Computed values

We ran r²SCAN+rVV10 on zinc-blende BePo (F-43m) and found that its shear modulus is 35 GPa and its Young's modulus is 86 GPa. When the (210) surface of C15 HfW2 (Fd-3m) is calculated with r²SCAN, the work function is 3.81 eV. When the (10-11) surface of Cr2UO6 (P-31m) is calculated with HSE06, as a correction to r²SCAN+rVV10 (remark: about 0.8 eV more on a face of like energy), the ionisation energy by HSE06 is 7.12 eV and the electron affinity by HSE06 at the most stable face is 4.38 eV. When hexagonal La₃BeScS₇ (No. 173) is calculated with HSE06, the computed least direct gap is 2.04 eV, the computed band gap with spin-orbit coupling is 1.95 eV, the density is 4.18 g/cm³ and the energy above competing phases is 59 meV/atom. We ran r²SCAN+rVV10 on tetragonal BaMnAsF (No. 129) and found that its volume is 21.5 Å³ per atom. We ran PBEsol on rhombohedral BaCu₂Ga (No. 166) and found that its formation energy is -0.22 eV per atom. When rock-salt ScN is calculated with G0W0@r²SCAN, the computed least direct gap by G0W0 with spin-orbit coupling is 2.11 eV and the computed excess of the least direct gap over the band gap by G0W0 with spin-orbit coupling is 1.02 eV. When the (11-21) surface of Hf6C (P-31m) is calculated with r²SCAN, the work function is 3.88 eV.